Computed values

Calculations on silicon-doped GaP (F-43m) with a dopant concentration of 7.7×10²⁰ atoms/cm³ (3.12% of the gallium replaced) (neutral dopants on a regular lattice, r2SCAN cell of the dopant-free crystal, SOC off) with HSE06 on r2SCAN geometries (remark: this method missed its lab check; the sampled k-points may miss some valleys) yield an optical effective mass m*_opt of the dopant-free host with as many extra electrons and a uniform neutralizing background of 0.418 m_e and an unscreened plasma frequency of the undoped host with the same number of electrons in a jellium background of 1.60 eV.
With harmonic transition-state theory on r2SCAN+rVV10//rev-vdW-DF2, we obtain for the surface reaction Ti(CH₃)Cl₃(ad) → Ti(CH₂)Cl₃(ad) + H(ad) on the Si termination of C54-TiSi₂(111) in the presence of 17.6 preadsorbed Ti atoms per nm² (simulation cell of 1.36 nm² in the surface plane) (remark: the same calculation in rev-vdW-DF2 missed its lab check on clean surfaces' barriers; the program warned about an electronic state; it may split as it lands; may be too fast, as any rise to the separated fragments isn't counted) a lg(k_fwd/s⁻¹) at 200 °C of 9.8, a lg(k_fwd/s⁻¹) at 300 °C of 10.3 and a lg(k_fwd/s⁻¹) at 400 °C of 10.7.
Calculations on B3-type GaN with cation-site occupancies of 4.17% Zn and 4.17% Sn (no applied stress, one SQS realization with cell contents Ga₄₄Zn₂Sn₂N₄₈) with r2SCAN+rVV10 yield a Q_Bader(Ga), mean of 1.65 e, a Q_Bader(Sn), mean of 2.02 e, a Q_Bader(Zn), mean of 1.11 e and a Q_Bader(N), mean of -1.65 e.
Calculations on N replacing O near the interface of SiO₂ on the polar GaN surfaces (2.3 Å from the Ga-face GaN (0001) interface (interface 1) into the amorphous SiO₂, bonded to 2 Si) with DFT-r2SCAN (remark: one site in one model; shallow levels aren't counted) yield a charge state with minimum formation energy at the GaN VBM of 0.00 e and a most stable defect charge when the Fermi energy is at the bottom of the GaN conduction band of -1 e.